[r²SCAN+rVV10] C6H14ClNO (P21, #4): magnitude of e²qQ/h at the N site = 1.18 MHz, frequency of the uppermost N NQR line = 1.16 MHz, zz component of the Cl electric-field-gradient tensor in its principal axis system = -3.04 ×10²¹ V/m², asymmetry parameter η of the Cl EFG tensor = 0.08, magnitude of e²qQ/h at the Cl site = 6.00 MHz, frequency of the uppermost Cl NQR line = 3.00 MHz
[r2SCAN meta-GGA] Bi1 La2 Ni4 Sb3 (P-4m2, #115): magnitude of e²qQ/h at the Bi site = 498 MHz, frequency of the uppermost Bi NQR line = 83.0 MHz
[r²SCAN+U] F6 Ni3 O6 Sb4 (I-43m, #217): magnitude of e²qQ/h at the Sb site = 510 MHz, frequency of the uppermost Sb NQR line = 153 MHz, zz component of the O electric-field-gradient tensor in its principal axis system = 9.52 ×10²¹ V/m², asymmetry parameter η of the O EFG tensor = 0.83, magnitude of e²qQ/h at the O site = 5.90 MHz, frequency of the uppermost O NQR line = 1.60 MHz
[r2SCAN meta-GGA] Cr1 Ni14 Zn1 (P4/mmm, #123): magnitude of e²qQ/h at the Zn site = 0.330 MHz, frequency of the uppermost Zn NQR line = 0.099 MHz